Ag₄SnTe₄ (I4̄2m); HSE06 (remark: doubtful: it includes the strain energy of another functional's geometry); ΔHf: -0.1 eV atom⁻¹
Fe₃CoPdNi (P4mm); r²SCAN (remark: doubtful: it includes the strain energy of another functional's geometry); ΔHf: 0.0 eV atom⁻¹
CoPt3 (Cmmm); HSE06 (remark: doubtful: it includes the strain energy of another functional's geometry); ΔHf: -0.4 eV atom⁻¹
Ru2NiGeSi2 (P4/mmm); LAK (remark: doubtful: it includes the strain energy of another functional's geometry); ΔHf: -0.3 eV atom⁻¹
ordered Hg₀.₂₅Mg₀.₅Zn₀.₂₅Te (Pmm2); LDA; ΔHf: -0.5 eV atom⁻¹
Ge₂ZnO₂Cl₂ (C2/m); SevenNet-l3i5 (machine-learned potential) (remark: doubtful: it includes the strain energy of another functional's geometry); ΔHf: -1.1 eV atom⁻¹
Ca₂GdIn₉ (I4/mmm); r²SCAN; ΔHf: -0.4 eV atom⁻¹
LiCa₄TaNb₂O₁₂ (I4/mmm); HSE06; ΔHf: -2.9 eV atom⁻¹
TiVGe2Si2 (F222); PET-OMat-S (machine-learned potential); ΔHf: -0.4 eV atom⁻¹
BaBiPS4 (C2/m); r²SCAN; ΔHf: -0.9 eV atom⁻¹
Cs₂InF₅ (P4/mmm); SevenNet-0 (machine-learned potential); ΔHf: -2.7 eV atom⁻¹
PtPdAgGa (P4mm); HSE06; ΔHf: -0.6 eV atom⁻¹
YPd₄Cu₂Ga (R3̄m); r²SCAN; ΔHf: -0.5 eV atom⁻¹
ordered ZnSe₀.₅S₀.₅ (P4̄m2); LDA; ΔHf: -0.8 eV atom⁻¹
In₇GaN₅Sb₃ (R3m); PBEsol; ΔHf: 0.2 eV atom⁻¹
CuInSi2O6 (R3); RPA@r2SCAN; ΔHf: -2.2 eV atom⁻¹